Simulation summary

Within r2SCAN with a full core hole, an O atom (neighbours Zn at 1.94 Å (which has 4 O), Zn at 1.96 Å (4 O), In at 2.09 Å (6 O), In at 2.29 Å (5 O)) in amorphous multicomponent oxide with In, Ga and Zn cations in a mole ratio of 3:1:1 (defect-free, quenched sample 6, 1 eV broadening, energy scale calibrated to ZnO's measured peak) (remark: such values missed their lab check; a learned potential made the glass) is found to have an onset of the O K-edge absorption (where the cross-section reaches 0.25 Mb) of 531.79 eV, a centroid of the O K-edge absorption (over 528 to 548 eV) of 538.63 eV, a peak energy of the O K-edge absorption (1st of 4 peaks) of 534.3 eV, a peak energy of the O K-edge absorption (2nd of 4 peaks) of 537.9 eV, a peak energy of the O K-edge absorption (3rd of 4 peaks) of 542.4 eV and a peak energy of the O K-edge absorption (4th of 4 peaks) of 545.0 eV.
Zr_Cd in cadmium(II) telluride (CdTe) (net spin 0 μB at charge +2 and 1 μB at charge +1) was studied in DFT-r2SCAN, where its mass-weighted displacement ΔQ between the charge states (+2/+1) equals 2.85 amu^½ Å and its largest displacement of an atom between the charge states (+2/+1) equals 0.06 Å.
Within DFT-PBEsol, the band of the Si-O stretch of OH bonded to Si (mixed with the bend of OH bonded to Si; motion of the slab's own bonds; 6 modes per cell) at the reacting site before the step Ru(chd)(CO)3 → Ru(chd)(CO)2* + CO (chd = 1,3-cyclohexadiene) on (101) surface of α-cristobalite SiO₂ with 4.9 Q³ silanols/nm² (1.6 nm² cell) (remark: such values missed their lab check in r2SCAN+rVV10) is found to have a harmonic wavenumber (intensity-weighted mean) of 905 cm-1.
Within RPBE, a Va_Cu-Oᵢ pair in orthorhombic Cu₃Al intermetallic (space group Pmmn) (vacancy on the 4e Cu site, with the a axis shorter than b) (remark: not checked against measurements; a lower pair with a displaced host atom isn't counted) is found to have a formation energy relative to that of O's most stable site (extreme Cu-rich limit, where a native defect costs no energy) of 0.08 eV, a formation energy relative to that of O's most stable site (extreme Al-rich limit, where a native defect costs no energy) of 0.06 eV and a formation energy relative to that of O's most stable site (chemical potentials midway between their two extremes) of 0.06 eV.
Within r2SCAN+rVV10, a free-standing (001) film of 6 cation layers cut from monoclinic (P21/c) ZrO2 (2×1 cell, bare, doped with 1 Al for Zr and 1 interstitial H per 54 Å² cell, dopants in the outermost cation layer) (remark: this method missed its lab check; includes a lasting rearrangement of the host) is found to have a segregation energy from the film's middle (negative if favorable) of -1.586 eV per Al.
Within DFT-r2SCAN, a Zn atom (bonded to 4 O; 2.78 Å from the defect) at interstitial H (charge -1; as a hydroxyl; nearest metals Zn at 2.2 Å, In at 2.4 Å, In at 2.6 Å, Zn at 2.7 Å and Zn at 2.8 Å) in amorphous multicomponent oxide with In, Ga and Zn cations in a mole ratio of 2:1:3 (remark: such values missed their lab check; a learned potential made the glass; it may ionize in a larger cell; metals trap two of the electrons, and in HSE06 such forms are almost never as stable as charge +1) is found to have a quadrupole coupling C_Q of ⁶⁷Zn of 26.6 MHz and a field-gradient asymmetry η of 0.14.
Within DFT-r2SCAN, Pt_Li in ferroelectric lithium metaniobate is found to have a distance from the Pt atom to its nearest neighbour, O (charge +1) of 2.02 Å, a displacement of the Pt atom from the lattice site (charge +1) of 0.21 Å, a distance from the Pt atom to its nearest neighbour, O (charge -1) of 2.00 Å, a displacement of the Pt atom from the lattice site (charge -1) of 0.95 Å, a distance from the Pt atom to its nearest neighbour, O (charge -2) of 2.00 Å and a displacement of the Pt atom from the lattice site (charge -2) of 0.96 Å.
An O atom (bonded to 2 In and 1 Ga; 3.84 Å from the defect) at interstitial H (charge -1; as H on metal; nearest metals Ga at 1.5 Å, Ga at 2.6 Å, Ga at 2.9 Å, In at 2.9 Å and Ga at 3.0 Å) in non-crystalline In-Ga oxide of metal composition In:Ga = 1:1 was studied in HSE06 on r2SCAN geometries (remark: such values missed their lab check; a learned potential made the glass; usually not the lowest form at this charge; includes a lasting rearrangement of the glass), where its quadrupole coupling C_Q of ¹⁷O equals 5.45 MHz.